Simulation summary

HfPbO4 [P-4m2], on the lattice of HfZrO4; GGA-PBE (remark: doubtful); total (electronic + ionic) dielectric constant 44.7
ordered Sn0.25Ge0.75O2 [P2]; GGA-PBEsol; total (electronic + ionic) dielectric constant 14.7
antifluorite K2O; GGA-PBE; total (electronic + ionic) dielectric constant 9.3; vs observed: static permittivity = 16 (at 450 MHz)
CsAuTe [Pmma], -1.2% biaxial strain in the (001) plane; GGA-PBEsol (remark: doubtful); total (electronic + ionic) dielectric constant 10.1
ordered Hg0.5Mg0.5S [P3m1], +2% uniaxial strain along [0001]; GGA-PBE (remark: doubtful); total (electronic + ionic) dielectric constant 12.9
MgSn5O6 [Cm], at 3 GPa; PBE+D3(BJ) (remark: doubtful); total (electronic + ionic) dielectric constant 19.5
WMoS3Se [P3m1], +3% biaxial strain in the (0001) plane; PBE+D3(BJ) (remark: doubtful); total (electronic + ionic) dielectric constant 13.2
ordered AlP0.75As0.25 [P-4m2], +2.25% biaxial strain in the (001) plane, other dimensions held; GGA-PBE; total (electronic + ionic) dielectric constant 11.1
ZnF2 [P3121]; GGA-PBEsol; total (electronic + ionic) dielectric constant 6.5
Mg3PAs [Pmm2]; GGA-PBEsol (remark: doubtful); total (electronic + ionic) dielectric constant 13.1
ordered Al0.5Ga0.5As [P3m1], on the lattice of AlGaP2; GGA-PBEsol (remark: doubtful); total (electronic + ionic) dielectric constant 11.9
ordered AlP0.6As0.4 [I-4m2], -0.75% biaxial strain in the (110) plane; r²SCAN; total (electronic + ionic) dielectric constant 9.7